compound & case & method & remark & mean length of the stretching bonds [Å] \\
\hline
low-cristobalite SiO2(101) (single-silanol coverage: 4.9 nm⁻²) & band of the Si-O stretch of OH bonded to Si (the lower in wavenumber of 2 such; 2 modes per cell) at the reacting site after the step O-SiMe3* + Sn(NMe2)4 → O-Sn(NMe2)3* + SiMe3(NMe2) (earlier: SiMe3(NMe2) binds at O-H and loses NMe2 as HNMe2), cell covering 1.6 square nanometres & rev-vdW-DF2 & the product may have lower forms & 1.642 \\